DFT results

* triclinic ordered Sn0.25Ge0.75O in P1: SevenNet-0 (machine-learned potential) (remark: doubtful: it includes the strain energy of another functional's geometry) formation energy referenced to the Pca21 phases of GeO and SnO -9.366 meV per atom